First-principles data

crystal & symmetry & system & method & DOS within ~0.4 eV of E_F [states/eV per atom] \\
\hline
Rh₃Se₈ (rhodium selenide) & R-3 & - & r2SCAN & 0.318 \\
Zr5AgSn3 & P63/mcm & neutral Ag vacancy, 36-atom cell & PBEsol & 0.739 \\
Pt-Zn-Sn compound Pt₉Zn₂Sn & P4/mmm & Ni atom occupying a Pt lattice site (Ni_Pt) (site 1 of 4), 1 out of 18 & TM & 0.724 \\
Pt₅Se₆Te₄ & P-3m1 & P atom occupying a Te lattice site (P_Te) (site 2 of 2), 1 out of 12 & rVV10 & 0.375 \\